Simulation summary

LaN$_{5}$Zr$_{3}$ (C2/m, No. 12) was studied in r²SCAN, where its net magnetic moment equals 0.0 μB per atom. Within r²SCAN, Sc3BO6 (Pnma) is found to have a net magnetic moment of 0.0 μB per atom. Within r²SCAN, Hf$_{7}$N$_{12}$Sc$_{4}$ (C2/m, No. 12) is found to have a net magnetic moment of 0.0 μB per atom. Within r²SCAN+rVV10, CdPtO2(OH)2 (C2/c) is found to have a net magnetic moment of 0.0 μB per atom. Within r²SCAN, B$_{2}$LuOs$_{2}$ (Fddd, No. 70) is found to have a net magnetic moment of 0.0 μB per atom. Ga$_{2}$SiTe (P$\bar{4}$m2, No. 115) was studied in r²SCAN+rVV10, where its net magnetic moment equals 0.0 μB per atom. Within r²SCAN+rVV10, P$_{3}$Pb (R$\bar{3}$m, No. 166) is found to have a net magnetic moment of 0.0 μB per atom. Within r²SCAN+rVV10, Cd$_{4}$S$_{3}$Se (Pm$\bar{3}$m, No. 221) is found to have a net magnetic moment of 0.0 μB per atom. Within r²SCAN, Fe$_{8}$Mn$_{3}$Si$_{5}$ (Pm$\bar{3}$m, No. 221) is found to have a net magnetic moment of 0.0 μB per atom. Within GGA-PBEsol, BaIrSi (P4/nmm) (remark: the magnetic order is undecided) is found to have a net magnetic moment of 0.1 μB per atom. LuNa$_{3}$P$_{6}$S$_{18}$Y$_{2}$ (P$\bar{1}$, No. 2) was studied in r²SCAN+rVV10, where its net magnetic moment equals 0.0 μB per atom. Within r²SCAN, As$_{6}$Sn$_{5}$ (R3m, No. 160) is found to have a net magnetic moment of 0.0 μB per atom.